[r2SCAN+rVV10 with HSE06 band edges] Pm-3m FeCo(110) on R-3m KLaTe2(11-20) (remark: this method failed a lab check: a barrier's change between two metals on one substrate): electron barrier = 0.451 eV, hole barrier = 1.51 eV
[DFT-r2SCAN] ZnIn2SnO6 [R3, #146]: volume = 12.1 Å³/atom
[r2SCAN+rVV10 with HSE06 band edges] rhombohedral Ga2O3(01-12)/AlP(110) heterointerface: valence offset (film less substrate) = -2.88 eV, conduction offset (film less substrate) = -0.509 eV
[r2SCAN+rVV10] SrTiO3(110)/Ga2AsP(100) [zincblende (110)] interface: work of separation = 1.27 J/m², shortest distance across = 1.97 Å, interface dipole = -1.48 eV
[r2SCAN+rVV10 with HSE06 band edges] ZnTe(110)/tetragonal ZrO2(001) heterointerface, coincidence cell 2: valence offset (film less substrate) = 3.59 eV, conduction offset (film less substrate) = -0.0691 eV
[r2SCAN+rVV10 with HSE06 band edges] IrO2(110)/CaTe(100) interface (remark: this method failed a lab check: a barrier's change between two metals on one substrate): electron barrier = 1.65 eV, hole barrier = 0.371 eV
[DFT-r2SCAN] RhIr3 [I4/mmm, #139]: volume = 14.1 Å³/atom
[r2SCAN+rVV10] Fm-3m Rh(111) on Cmc21 BaMgF4(010): shortest distance across = 2.34 Å, interface dipole = 1.05 eV